{"compound": "copper impurity diffusion along the Σ7 [-111](321) STGB of FCC iridium", "method": "DFT (PBEsol)", "remark": "the same calculation in r2SCAN missed its lab check", "migration energy of the substitutional copper–iridium vacancy complex along [-111] [eV]": 1.27, "migration energy of the substitutional copper–iridium vacancy complex along [1-45] [eV]": 1.34, "Cu interstitial(cy) migration barrier along [-111] [eV]": 2.64, "Cu interstitial(cy) migration barrier along [1-45] [eV]": 3.15}